{"compound": "rutile TiO2", "space_group": "P42/mnm, no. 136", "system": "F-on-O substitution neighboring a Mg-on-Ti substitution, charge 0, spin 1/2, about C1 symmetry, nucleus: Mg with 1 F at 2.01 Å and 5 O at 2.02 to 2.06 Å, part of the defect, 2.06 Å from the atom with the most spin", "method": "HSE06", "remark": "this charge is never the stable one; the isotropic part lacks core polarization", "magnesium-25 hyperfine interaction along the principal axis of weakest coupling [MHz]": 1.98, "intermediate-magnitude principal value of the ²⁵Mg hyperfine tensor [MHz]": 2.77, "magnesium-25 hyperfine interaction along the principal axis of strongest coupling [MHz]": 2.84}
{"compound": "MgO", "space_group": "Fm-3m", "system": "Li on Mg's site next to Na on Mg's site, charge 0, spin 1, about C2v symmetry, nucleus: Mg with 6 O at 2.02 to 2.14 Å, 2.14 Å from the atom with the most spin, mean of 2 alike", "method": "HSE06", "remark": "HSE06, which gave the structure, may spread the hole too far; the isotropic part lacks core polarization", "magnesium-25 hyperfine interaction along the principal axis of weakest coupling [MHz]": 1.91, "intermediate-magnitude principal value of the ²⁵Mg hyperfine tensor [MHz]": 2.94, "magnesium-25 hyperfine interaction along the principal axis of strongest coupling [MHz]": 2.95}